Computed values

* BiSbSe6Sn2 (R3, rhombohedral): rev-vdW-DF2 energy of mixing from SnBiSe3 and SnSbSe3 in the R-3 structure 0.119 meV/atom